[r2SCAN+rVV10] C9H15NO4 (P-1, triclinic): electron density of states mass = 13 m_e, effective density of conduction states at 300 K = 1.2e+21 per cm³, distance to the next conduction band = 0.01 eV, hole mass = 15 m_e, hole density of states mass = 12 m_e, effective density of valence states at 300 K = 1e+21 per cm³
[DFT-r2SCAN] Li5CuP2O8 (Pm, monoclinic): electron density of states mass = 0.58 m_e, effective density of conduction states at 300 K = 1.1e+19 per cm³, distance to the next conduction band = 2.70 eV, hole mass = 6.0 m_e, hole density of states mass = 9.0 m_e, effective density of valence states at 300 K = 6.7e+20 per cm³
[r2SCAN+rVV10] C12H17N3O7 (P-1): electron density of states mass = 5.7 m_e, effective density of conduction states at 300 K = 3.4e+20 per cm³, distance to the next conduction band = 0.12 eV, hole mass = 43 m_e, hole density of states mass = 14 m_e, effective density of valence states at 300 K = 1.3e+21 per cm³
[r2SCAN+rVV10] BiCaBaI (R-3m, rhombohedral): electron density of states mass = 1.3 m_e, effective density of conduction states at 300 K = 3.6e+19 per cm³, distance to the next conduction band = 0.52 eV, hole mass = 5.4 m_e, hole density of states mass = 9.1 m_e, effective density of valence states at 300 K = 6.9e+20 per cm³
[DFT-r2SCAN] Rb2MgO2 (Ibam): electron density of states mass = 0.36 m_e, effective density of conduction states at 300 K = 5.4e+18 per cm³, distance to the next conduction band = 2.49 eV, hole mass = 2.4 m_e, hole density of states mass = 2.4 m_e, effective density of valence states at 300 K = 9.6e+19 per cm³
[DFT-r2SCAN] PuU2Na3N6 (C2/m, monoclinic): electron density of states mass = 9.1 m_e, effective density of conduction states at 300 K = 6.9e+20 per cm³, distance to the next conduction band of its spin = 0.00 eV, distance to the conduction bottom of the other spin = 0.16 eV, hole mass = 49 m_e, hole density of states mass = 13 m_e
[r2SCAN+rVV10] ThNa2As2 (P-3m1, trigonal): electron density of states mass = 2.5 m_e, effective density of conduction states at 300 K = 9.9e+19 per cm³, distance to the next conduction band = 0.70 eV, hole mass = 1.0 m_e, hole density of states mass = 5.5 m_e, effective density of valence states at 300 K = 3.2e+20 per cm³
[DFT-r2SCAN] CrO5Se (P-1, triclinic): electron density of states mass = 3.9 m_e, effective density of conduction states at 300 K = 1.9e+20 per cm³, distance to the next conduction band of its spin = 0.05 eV, hole mass = 0.48 m_e, hole density of states mass = 4.8 m_e, effective density of valence states at 300 K = 2.6e+20 per cm³
[r2SCAN+rVV10] Al4BaSe7 (Pmn2_1, orthorhombic): electron density of states mass = 0.63 m_e, effective density of conduction states at 300 K = 1.2e+19 per cm³, distance to the next conduction band = 0.41 eV, hole mass = 1.6 m_e, hole density of states mass = 3.0 m_e, effective density of valence states at 300 K = 1.3e+20 per cm³
[DFT-r2SCAN] copper pyroarsenate (C2/m, monoclinic): electron density of states mass = 6.8 m_e, effective density of conduction states at 300 K = 4.4e+20 per cm³, distance to the next conduction band of its spin = 0.00 eV, hole mass = 4.8 m_e, hole density of states mass = 7.6 m_e, effective density of valence states at 300 K = 5.2e+20 per cm³
[r2SCAN+U] MoSn2O6 (P4_2/mnm, tetragonal): electron density of states mass = 15 m_e, effective density of conduction states at 300 K = 1.4e+21 per cm³, distance to the next conduction band of its spin = 0.00 eV, hole mass = 5.7 m_e, hole density of states mass = 7.4 m_e, effective density of valence states at 300 K = 5e+20 per cm³
[r2SCAN+rVV10] AuSH (Aem2, orthorhombic): electron density of states mass = 1.3 m_e, effective density of conduction states at 300 K = 3.7e+19 per cm³, distance to the next conduction band = 0.06 eV, hole mass = 0.36 m_e, hole density of states mass = 0.50 m_e, effective density of valence states at 300 K = 9e+18 per cm³
[r2SCAN+U] Na2ZnCoF6 (P21/c): electron density of states mass = 42 m_e, effective density of conduction states at 300 K = 6.8e+21 per cm³, distance to the next conduction band of its spin = 0.00 eV, hole mass = 26 m_e, hole density of states mass = 12 m_e, effective density of valence states at 300 K = 1.1e+21 per cm³
[r2SCAN+U] Co3K4F12 (C2/m, monoclinic): electron density of states mass = 14 m_e, effective density of conduction states at 300 K = 1.3e+21 per cm³, distance to the next conduction band of its spin = 0.00 eV, distance to the conduction bottom of the other spin = 2.53 eV, hole mass = 35 m_e, hole density of states mass = 14 m_e
[r2SCAN+rVV10] C8H9N3O2S2 (P-1, triclinic): electron density of states mass = 8.2 m_e, effective density of conduction states at 300 K = 5.9e+20 per cm³, distance to the next conduction band = 0.13 eV, hole mass = 13 m_e, hole density of states mass = 10 m_e, effective density of valence states at 300 K = 8.3e+20 per cm³
[r2SCAN+rVV10] NaSrInBr4 (Imma): electron density of states mass = 1.3 m_e, effective density of conduction states at 300 K = 3.7e+19 per cm³, distance to the next conduction band = 0.26 eV, hole mass = 1.2 m_e, hole density of states mass = 5.5 m_e, effective density of valence states at 300 K = 3.3e+20 per cm³